Calculated properties

formula; symmetry; system; functional; valence band maximum below the vacuum level [eV]
monoclinic AlInPSb(010); Cc; slab thickness = 8.5 Å; PBEsol+D3(BJ); 4.97